| Formula | System | Theory | Remark | Core-level O 1s binding energy (from the vacuum level of the adsorbate-free surface, calibrated to one measured line) [eV] | Core-level O 1s binding-energy shift (relative to the substrate's own line) [eV] | Initial-state part of the O 1s shift (relative to the substrate's own line) [eV] | Final-state (screening) part of the O 1s shift (relative to the substrate's own line) [eV] |
|---|---|---|---|---|---|---|---|
| hydroxylated monoclinic HfO$_{2}$ (001) facet with 7.6 μ-OH groups per nm² | O atom (bonded to 2 H, and to Hf of the surface; donating 2 H bonds to O) of intact adsorbed H2O, at a coverage of 0.95/nm² | r2SCAN ΔSCF on r2SCAN+rVV10 geometries | its lab check passed, but had no case like this | 538.94 | 3.64 | 1.64 | 2.00 |